First-principles data

harmonic transition-state theory on r2SCAN+rVV10//rev-vdW-DF2 gives MoCl₄* → MoCl₃* + Cl* on Mo(110) already carrying 6.2 × 10¹⁴ O adatoms/cm² (1.12 nm² surface supercell) (remark: the same calculation in rev-vdW-DF2 missed its lab check on clean surfaces' barriers; the layer rearranges into a higher form than its reference, and a lower one may exist; may be too fast, as any rise to the separated fragments isn't counted) a log10 of the reactive sticking coefficient at 300 °C, neglecting site blocking by the layer of 0.0. harmonic transition-state theory on RPBE//rev-vdW-DF2 gives the reaction Rh(acac)3* → Rh(CH3C(O)CHC(CH2)O)(acac)2* + H* on Rh(111) precovered with 0.6 acac per nm² (1.57 nm² cell, acac: acetylacetonate) (remark: any barrier to entering the layer is left out; may be too fast, as any rise to the separated fragments isn't counted) a log10 of the reactive sticking coefficient at 300 °C, neglecting site blocking by the layer of -29.6. harmonic transition-state theory on RPBE//rev-vdW-DF2 predicts that the reaction Ru(C2H5)Cp(CO)2* → Ru(C2H4)Cp(CO)2* + H* on Ru(0001) precovered with 3.1 C2H5 per nm² (1.59 nm² surface supercell) (remark: the barrier may be too high, as the path starts above the reactants' lowest state; may be too fast, as any rise to the separated fragments isn't counted) has a log10 of the reactive sticking coefficient at 300 °C, neglecting site blocking by the layer of -19.3.